First-principles data

At the PBEsol ΔSCF on r2SCAN+rVV10 geometries level, a Si atom (in C4H13N2Si; bonded to H and 2 N, and to N of the surface) of the adsorbed product of the step N-SiH2(NEt2)* + NH2 → N-SiH(NH2)(NEt2)* + H (earlier: SiH2(NEt2)2 binds at N-H and loses NEt2 as HNEt2) on β-Si<sub>3</sub>N<sub>4</sub>(0001) surface with 6.0 NH<sub>2</sub> and 6.0 NH groups per nm² (at a coverage of 0.67/nm²) (remark: its lab check passed, but had no case like this; the product may have lower forms) shows an E<sub>B</sub>(Si 2p3/2) (adsorbate-free surface E<sub>vac</sub> = 0, calibrated to one experimental line) of 105.00 eV and a Si 2p3/2 binding energy shift relative to the substrate peak of 0.45 eV.

At the PBEsol ΔSCF on r2SCAN+rVV10 geometries level, a surface Si atom (bonded to 3 Si, and to O of the adsorbate; 1.9 Å below the adsorbate-free surface's top heavy atom) beside reacted BuPO3H2 (bonded to the surface, from which Cl came loose) on 2×1-reconstructed Si(100) slab with both atoms of every dimer singly Cl-terminated (at a coverage of 0.42/nm²) (remark: its lab check passed, but had no case like this; other products may be lower) shows an E<sub>B</sub>(Si 2p3/2) (adsorbate-free surface E<sub>vac</sub> = 0, calibrated to one experimental line) of 106.15 eV and a Si 2p3/2 binding energy shift relative to the substrate peak of 1.14 eV.

According to r2SCAN ΔSCF on r2SCAN+rVV10 geometries, a surface Si atom (bonded to 3 Co and 2 Si, and to Cl and W of the adsorbate; 0.1 Å above the adsorbate-free surface's top heavy atom) beside reacted WOCl4 (split into Cl2OW (on Co and Si), Cl (on Si) and Cl (on Co and Si)) on clean Si-Co-Si trilayer-terminated CoSi<sub>2</sub>(111) (at a coverage of 0.91/nm²) (remark: its lab check passed, but had no case like this; other products may be lower) has an E<sub>B</sub>(Si 2p3/2) (E<sub>F</sub> = 0, calibrated to one experimental line) of 99.61 eV, a Si 2p3/2 binding energy shift relative to the substrate peak of 0.22 eV, a Si 2p3/2 initial-state shift vs. the substrate line of 0.16 eV and a Si 2p3/2 final-state shift vs. the substrate line of 0.06 eV.

According to r2SCAN ΔSCF on r2SCAN+rVV10 geometries, a surface Si atom (bonded to O, Si and Ge, and to C of the adsorbate; 1.5 Å below the adsorbate-free surface's top heavy atom) beside reacted hexafluorobutadiene (inserted into a surface Ge-Si bond) on Si0.5Ge0.5(100), with OH on each dimer's Si and H on its Ge, on alternate sides of the row (coverage 0.82 per nm²) (remark: its lab check passed, but had no case like this; one random arrangement of the alloy; other products may be lower) has an E<sub>B</sub>(Si 2p3/2) (adsorbate-free surface E<sub>vac</sub> = 0, calibrated to one experimental line) of 104.93 eV, a Si 2p3/2 binding energy shift relative to the substrate peak of 1.29 eV, a Si 2p3/2 initial-state shift vs. the substrate line of 0.69 eV and a Si 2p3/2 final-state shift vs. the substrate line of 0.60 eV.

According to HSE06 ΔSCF on r2SCAN+rVV10 geometries, a Si atom (bonded to 3 H and N; one of 2 alike) of intact adsorbed trisilylamine on bare (-111) surface of monoclinic ZrO<sub>2</sub> (at a coverage of 0.75/nm²) (remark: its lab check passed, but had no case like this; at best metastable, as a reacted form is lower) has an E<sub>B</sub>(Si 2p3/2) (adsorbate-free surface E<sub>vac</sub> = 0, calibrated to one experimental line) of 105.95 eV.

According to r2SCAN ΔSCF on r2SCAN+rVV10 geometries, a Si atom (bonded to 2 Cl, and to 3 Mo of the surface) of intact adsorbed SiCl2 on bare Mo(110) (coverage 0.89 per nm²) (remark: its lab check passed, but had no case like this; at best metastable, as a reacted form is lower) has an E<sub>B</sub>(Si 2p3/2) (E<sub>F</sub> = 0, calibrated to one experimental line) of 100.04 eV.

At the PBEsol ΔSCF on r2SCAN+rVV10 geometries level, a Si atom (bonded to 2 N and 2 C) of intact adsorbed SiMe2(NMe2)2 on clean GaAs(110) slab (at a coverage of 0.74/nm²) (remark: its lab check passed, but had no case like this) shows an E<sub>B</sub>(Si 2p3/2) (adsorbate-free surface E<sub>vac</sub> = 0, calibrated to one experimental line) of 106.36 eV.

According to PBEsol ΔSCF on r2SCAN+rVV10 geometries, a Si atom (in Cl2Si; bonded to 2 Cl, and to 2 O of the surface) of the adsorbed product of the step O-H* + O-SiCl3* → (O)2SiCl2* + HCl (earlier: SiCl4 binds at O-H and loses Cl as HCl) on hydroxylated α-cristobalite SiO<sub>2</sub>(101) (single silanols, 4.9 OH/nm²) (at a coverage of 0.61/nm²) (remark: its lab check passed, but had no case like this; the product may have lower forms) has an E<sub>B</sub>(Si 2p3/2) (adsorbate-free surface E<sub>vac</sub> = 0, calibrated to one experimental line) of 109.40 eV and a Si 2p3/2 binding energy shift relative to the substrate peak of 1.00 eV.

At the HSE06 ΔSCF on r2SCAN+rVV10 geometries level, a surface Si atom (bonded to 3 C, and to Cl of the adsorbate; 0.1 Å below the adsorbate-free surface's top heavy atom; Si-C 1.78 to 1.89 Å, Si-adsorbate Cl 2.26 Å) beside intact adsorbed HfCl4 on clean 4H-SiC (11-20) (at a coverage of 0.93/nm²) (remark: its lab check passed, but had no case like this) shows an E<sub>B</sub>(Si 2p3/2) (adsorbate-free surface E<sub>vac</sub> = 0, calibrated to one experimental line) of 105.96 eV and a Si 2p3/2 binding energy shift relative to the substrate peak of 0.40 eV.

According to PBEsol ΔSCF on r2SCAN+rVV10 geometries, a surface Si atom (bonded to 4 Ni and Si, and to Co of the adsorbate; 0.1 Å above the adsorbate-free surface's top heavy atom; one of 2 alike) beside intact adsorbed CoCp2 on bare, unpassivated NiSi(010) (space group No. 62, Pnma setting, b shortest) (at a coverage of 0.89/nm²) (remark: its lab check passed, but had no case like this; the thin slab distorts; the surface is metastable, as it has a lower form; partly dissociated, with a bond stretched by over 18%; a bond of the surface opens) has an E<sub>B</sub>(Si 2p3/2) (E<sub>F</sub> = 0, calibrated to one experimental line) of 99.32 eV and a Si 2p3/2 binding energy shift relative to the substrate peak of -0.44 eV.

According to HSE06 ΔSCF on r2SCAN+rVV10 geometries, a Si atom (bonded to 2 H and 2 I) of intact adsorbed SiH2I2 on clean GaN(10-10) slab (at a coverage of 1.01/nm²) (remark: its lab check passed, but had no case like this; at best metastable, as a reacted form is lower; less sure, as electrons probably drifted into a level that the hole pulls down) has an E<sub>B</sub>(Si 2p3/2) (adsorbate-free surface E<sub>vac</sub> = 0, calibrated to one experimental line) of 107.66 eV.

At the r2SCAN ΔSCF on r2SCAN+rVV10 geometries level, a Si atom (in C4H10O2Si; bonded to 2 O, and to 2 O of the surface) of the adsorbed product of the step O-H* + O-Si(OEt)3* → (O)2Si(OEt)2* + EtOH (earlier: Si(OEt)4 binds at O-H and loses OEt as EtOH) on hydroxylated α-Al<sub>2</sub>O<sub>3</sub>(0001) surface with 15.3 bridging OH groups per nm² (at a coverage of 0.73/nm²) (remark: its lab check passed, but had no case like this; the product may have lower forms) shows an E<sub>B</sub>(Si 2p3/2) (adsorbate-free surface E<sub>vac</sub> = 0, calibrated to one experimental line) of 106.42 eV.

At the PBEsol ΔSCF on r2SCAN+rVV10 geometries level, a surface Si atom (bonded to O and N, and to 2 O of the adsorbate; 1.6 Å below the adsorbate-free surface's top heavy atom) beside reacted RuO4 (turned into H2NO4Ru (with NH2 from the slab, on Si)) on a-Si<sub>2</sub>N<sub>2</sub>O terminated by NH<sub>2</sub> (1.7 nm⁻²), OH (3.4 nm⁻²) and NH (3.4 nm⁻²) (at a coverage of 0.85/nm²) (remark: its lab check passed, but had no case like this; one small patch, and a learned potential made the glass; the surface is metastable, as it has a lower form; other products may be lower; less sure, as electrons probably drifted into a level that the hole pulls down) shows an E<sub>B</sub>(Si 2p3/2) (adsorbate-free surface E<sub>vac</sub> = 0, calibrated to one experimental line) of 106.82 eV and a Si 2p3/2 binding energy shift relative to the substrate peak of 0.36 eV.

At the r2SCAN ΔSCF on r2SCAN+rVV10 geometries level, a Si atom (bonded to 3 H and Si; 2.2 Å above the adsorbate-free surface's top heavy atom) of intact adsorbed Si2H6 on fluorinated m-HfO<sub>2</sub>(-111) at a coverage of 18.3 F atoms nm⁻² (at a coverage of 0.76/nm²) (remark: its lab check passed, but had no case like this; the surface is metastable, as it has a lower form) shows an E<sub>B</sub>(Si 2p3/2) (adsorbate-free surface E<sub>vac</sub> = 0, calibrated to one experimental line) of 106.34 eV.

At the PBEsol ΔSCF on r2SCAN+rVV10 geometries level, a Si atom (bonded to N and 3 C; one of 2 alike) of intact adsorbed SiMe3(NHSiMe3) on clean Ta(110) (at a coverage of 0.81/nm²) (remark: its lab check passed, but had no case like this) shows an E<sub>B</sub>(Si 2p3/2) (E<sub>F</sub> = 0, calibrated to one experimental line) of 101.32 eV.

According to PBEsol ΔSCF on r2SCAN+rVV10 geometries, a Si atom (in SiH3; bonded to 3 H, and to Al of the surface) of the adsorbed product of the step SiH4 → SiH3* + H* on bare Al(111) (coverage 0.91 per nm²) (remark: its lab check passed, but had no case like this; the product may have lower forms) has an E<sub>B</sub>(Si 2p3/2) (E<sub>F</sub> = 0, calibrated to one experimental line) of 99.33 eV.